α-quartz SiO2 (#154), As(Si)–H(i) center, total magnetic moment 1 μB for q = +1 and 0 μB for q = 0, metastable configuration at q = 0 by r2SCAN meta-GGA (remark: one charge is never the lowest (negative U); such values missed their lab check) => emission width at 0 K (electron capture at charge +1) 0.67 eV
CoSi2, B step (close-packed, with a triangular microfacet) on the (111) surface, fluorite structure, unreconstructed, terrace ending in a whole Si-Co-Si layer, one layer high, from the vicinal (110) surface with terraces 4.3 Å wide, lowest-energy edge termination in PBEsol at midway chemical potentials, whose least coordinated atom is Co with 6 neighbours, stoichiometric by LDA on rescaled PBEsol geometries (remark: the same calculation in r2SCAN+rVV10 missed its lab check) => step formation energy per period 751 meV, step formation energy per length 200.9 meV/Å
the reaction RuH2(PF3)2* → RuH2(PF3)* + PF3* on Ru/Si-terminated CsCl-type RuSi(110) by optB88-vdW//rev-vdW-DF2 (remark: the same calculation in rev-vdW-DF2 missed its lab check; the barrier may be too low, as DFT didn't follow the whole path) => activation barrier from the adsorbed reactant 0.99 eV
non-crystalline In–Ga–Zn oxide with [In]:[Ga]:[Zn] = 1:1:4, Ga atom (bonded to 4 O; 3.91 Å from the defect) at interstitial H (charge -1; as a hydroxyl; nearest metals Zn at 2.4 Å, Zn at 2.6 Å, Zn at 2.6 Å, Ga at 2.7 Å and In at 2.7 Å) by HSE06 on r2SCAN geometries (remark: such values missed their lab check; a learned potential made the glass; the structure isn't a minimum in HSE06; it may ionize in a larger cell; metals trap two of the electrons, and in HSE06 such forms are almost never as stable as charge +1; the sign means little, as η is near 1) => quadrupole coupling C_Q of ⁷¹Ga 10.5 MHz
gas-phase dissociation GaMe(NMe2) → Ga(NMe2) + CH3 by CCSD(T)//ωB97X-D3(BJ) (remark: not checked against measurements) => bond dissociation energy at 0 K 1.09 eV
bare Mo(110), surface Mo atom (bonded to 10 Mo, and to Zn of the adsorbate; level with the adsorbate-free surface's top heavy atom; one of 3 alike) beside intact adsorbed ZnEt2, coverage 0.89 per nm² by r2SCAN+rVV10 (remark: at best metastable, as a reacted form is lower) => shortest bond length Mo-Mo 2.64 Å, longest bond length Mo-Mo 3.16 Å, bond length Mo-Zn (to the adsorbate) 3.03 Å
otherwise H-covered Si0.5Ge0.5(001)-2×1, reaction Ge2H6(g) → GeH3* + GeH3* (dissociative adsorption) at the two atoms of one dimer (bare Si and bare Si), 2.46 nm² cell by RPBE//r2SCAN+rVV10 (remark: r2SCAN+rVV10 missed its lab check on barriers; a lower path may exist; one random arrangement of the alloy) => activation barrier (from the adsorbed state) 0.72 eV, transition-state energy (relative to the separated reactants) 0.96 eV, reverse barrier 2.76 eV, overall barrier (largest rise from any state to a later one) 0.96 eV
coincidence interface of tetragonal MoSi2(110) with Ru(0001), coincidence lattice with 7:19 surface cells, θ = 4.2°, ε(Ru) = 1.6%, 1.3% by DFT (PBEsol) (remark: the same calculation in r2SCAN missed its lab check; an idealized interface) => work of adhesion 4.57 J/m²
adlayer of fluorine atoms on the Si/Ti-terminated (131) facet of TiSi2 in the C54 structure (unit cell with a < b < c), 1.11 nm² of surface per periodic cell by harmonic free energies on r2SCAN+rVV10//rev-vdW-DF2 (remark: not checked against measurements; rough, and ignores reactions; a lower bound, as no denser layer was counted) => equilibrium coverage (200 °C, under 10 Pa of F2) 18.1 per nm², equilibrium coverage (300 °C, under 10 Pa of F2) 18.1 per nm², equilibrium coverage (400 °C, under 10 Pa of F2) 18.1 per nm²
4H-SiC (#186), Be(C) defect, at the k site of the C sublattice, magnetization 2 μB (charge state +2) and 3 μB (charge state +1), metastable geometry in charge state +2 by HSE06 hybrid DFT (remark: it has rearranged away from the named sites; one charge is never the lowest (negative U); such energies were too low in their lab check) => vertical emission energy if radiative (electron capture at charge +2) 1.10 eV, vertical photoionization energy (hole release from charge +2) 2.04 eV
beta-Ga2O3 (#12), Pt(i) defect by HSE06 hybrid DFT (remark: a lower state may be missing; a further charge may be stable; this method missed its lab check) => highest stable charge 4 e, lowest stable charge 0.00 e
amorphous Ga-Zn oxide (Ga:Zn = 1:5), Ga atom (bonded to 4 O; 2.80 Å from the defect) at interstitial H (charge +1; as a hydroxyl; nearest metals Zn at 2.4 Å, Zn at 2.5 Å, Zn at 2.5 Å, Zn at 2.6 Å and Zn at 2.6 Å) by r2SCAN meta-GGA (remark: such values missed their lab check; a learned potential made the glass) => quadrupole coupling C_Q of ⁷¹Ga 8.8 MHz, field-gradient asymmetry η 0.89
a-Al2O3 (7.2 OH/nm²), reaction O-H* + InMe3 → O-InMe2* + CH4 (InMe3 = trimethylindium), cell footprint 1.11 nm² by HSE06-D3(BJ)//r2SCAN+rVV10 (remark: not checked against measurements; one patch of a glass that a learned potential made; the slab has a lower form) => reaction energy (from the separated reactants to the adsorbed products) -2.56 eV, reaction energy (from the separated reactants to the separated products) -2.30 eV, desorption energy of the gaseous product 0.26 eV
non-crystalline In–Ga–Zn oxide with [In]:[Ga]:[Zn] = 1:1:2, Zn atom (bonded to 4 O; 2.91 Å from the defect) at interstitial H (charge -1; as H on metal; nearest metals Zn at 1.7 Å, Ga at 1.7 Å, Zn at 2.9 Å, Zn at 3.0 Å and In at 3.3 Å) by r2SCAN meta-GGA (remark: such values missed their lab check; a learned potential made the glass; usually not the lowest form at this charge; includes a lasting rearrangement of the glass; the sign means little, as η is near 1) => quadrupole coupling C_Q of ⁶⁷Zn 21.1 MHz, field-gradient asymmetry η 0.94
gas-phase F⁺ formation via e⁻ + CHF=CF → F⁺ + CHFC + 2e⁻, parent molecule: 1,2-difluorovinyl radical by B2GP-PLYP-D3(BJ)//ωB97X-D3(BJ) (remark: not checked against measurements) => thermochemical threshold energy at 0 K 21.73 eV
surface reaction TiHCl3* → TiCl3* + H* on the Al-terminated γ-TiAl(110) surface by optB88-vdW//rev-vdW-DF2 (remark: this method puts whole depositions too far uphill) => reaction energy (each species adsorbed separately) 0.02 eV